We ran PET-OMat-S (machine-learned potential) on tetragonal Ni₂Mo₂Si₃Ge in P4mm and found that its elastic tensor component C44 is 41.34 GPa, its Poisson's ratio (Voigt–Reuss–Hill average) is 0.401, its aggregate compressional wave velocity VP is 5.423 km/s, its S-wave velocity of the polycrystalline material is 2.207 km/s and its θD from the mean sound velocity is 314.9 K.

We ran MACE-MPA-0 (machine-learned potential) on YbCd2P2 in P-3m1 and found that its elastic tensor component C44 is 35.48 GPa, its Poisson's ratio (Voigt–Reuss–Hill average) is 0.266, its aggregate compressional wave velocity VP is 4.003 km/s, its S-wave velocity of the polycrystalline material is 2.261 km/s and its θD from the mean sound velocity is 265.0 K.

We ran MACE-MPA-0 (machine-learned potential) on Ge7Si6C in R3m and found that its elastic tensor component C44 is 35.15 GPa, its Poisson's ratio (Voigt–Reuss–Hill average) is 0.277, its empirical-model Hv is 5.942 GPa, its aggregate compressional wave velocity VP is 5.654 km/s, its S-wave velocity of the polycrystalline material is 3.141 km/s and its θD from the mean sound velocity is 380.6 K.

When tetragonal V₅Mo₂ in I4/mmm is calculated with PET-OMat-S (machine-learned potential), the elastic tensor component C44 is 13.48 GPa, the Poisson's ratio (Voigt–Reuss–Hill average) is 0.418, the aggregate compressional wave velocity VP is 5.628 km/s, the S-wave velocity of the polycrystalline material is 2.108 km/s and the θD from the mean sound velocity is 294.8 K.

We ran PET-OMat-S (machine-learned potential) on rhombohedral Ba₃PdO₄ in R-3c and found that its elastic tensor component C44 is 23.00 GPa and its Poisson's ratio (Voigt–Reuss–Hill average) is 0.426.

When hexagonal Zr₄AlSiC₂ in P-6m2 is calculated with SevenNet-l3i5 (machine-learned potential), the elastic tensor component C44 is 81.70 GPa, the Poisson's ratio (Voigt–Reuss–Hill average) is 0.274, the aggregate compressional wave velocity VP is 6.472 km/s, the S-wave velocity of the polycrystalline material is 3.610 km/s and the θD from the mean sound velocity is 465.4 K.

We ran PET-MAD-S 1.6 (machine-learned potential) on rhombohedral MgSn₂Bi₂ in R-3m and found that its elastic tensor component C44 is 24.01 GPa, its Poisson's ratio (Voigt–Reuss–Hill average) is 0.281, its aggregate compressional wave velocity VP is 2.979 km/s, its S-wave velocity of the polycrystalline material is 1.645 km/s and its θD from the mean sound velocity is 175.5 K.

We ran SevenNet-0 (machine-learned potential) on rhombohedral Zr₃PO in R-3 and found that its elastic tensor component C44 is 48.15 GPa, its Poisson's ratio (Voigt–Reuss–Hill average) is 0.388, its aggregate compressional wave velocity VP is 6.294 km/s, its S-wave velocity of the polycrystalline material is 2.695 km/s and its θD from the mean sound velocity is 354.1 K.

We ran MACE-MPA-0 (machine-learned potential) on rhombohedral IrCo₄Rh₂ in R3m and found that its elastic tensor component C44 is 108.0 GPa, its Poisson's ratio (Voigt–Reuss–Hill average) is 0.281, its aggregate compressional wave velocity VP is 5.954 km/s, its S-wave velocity of the polycrystalline material is 3.283 km/s and its θD from the mean sound velocity is 466.6 K.